DFT results

When the (001) surface of Cs2Ag3 (Immm) is calculated with DFT (PBEsol), the work function is 1.53 eV.
We ran r2SCAN meta-GGA on the (0 0 1) face of TaW$_2$B (Pmmn) and found that its work function is 4.22 eV.
We ran r2SCAN meta-GGA on the (10$\bar{1}$0) face of Mn$_3$Bi$_2$Sb (P6$_3$/mmc) and found that its work function is 4.43 eV.
We ran r²SCAN+rVV10 on the (10$\bar{1}$7) face of Bi$_2$SbTe (R$\bar{3}$m) and found that its work function is 4.18 eV.
We ran r2SCAN meta-GGA on the (0001) surface of Nb3BN (R-3) and found that its work function is 4.26 eV.
When the (1 5 0) face of YCuSi$_2$ (Cmcm) is calculated with r²SCAN+rVV10, the work function is 4.14 eV.
We ran r2SCAN meta-GGA on the (1 0 0) face of SrCu$_4$Zn$_2$ (P2$_1$/c) and found that its work function is 3.18 eV.
We ran r²SCAN+rVV10 on the (0 0 1) face of TiNb$_3$S$_8$ (P2/m) and found that its work function is 5.68 eV.
When the (2 1 0) face of Nb$_2$B (P4$_2$/mnm) is calculated with r2SCAN meta-GGA, the work function is 4.24 eV.
We ran r2SCAN meta-GGA on the (001) surface of Ta3Ru (P4/mmm) and found that its work function is 3.32 eV.
We ran r2SCAN meta-GGA on the (10$\bar{1}$0) face of titanium digermanide (P6$_2$22) and found that its work function is 3.98 eV.
When the (1 0 3) face of Ta$_2$Nb$_6$O (I4/mmm) is calculated with r2SCAN meta-GGA, the work function is 3.78 eV.
We ran r2SCAN meta-GGA on the (1 0 3) face of α-Zr$_5$Si$_4$ and found that its work function is 3.63 eV.
When the (10-12) surface of Cu3Ge2Sb (P63/mmc) is calculated with r2SCAN meta-GGA, the work function is 4.61 eV.
We ran r2SCAN meta-GGA on the (11$\bar{2}$6) face of Sc$_3$B$_4$S (P$\bar{6}$m2) and found that its work function is 3.52 eV.
We ran DFT (PBEsol) on the (1 1 0) face of Mo$_3$Tc$_4$RuAl$_2$ (P4/mmm) and found that its work function is 4.82 eV.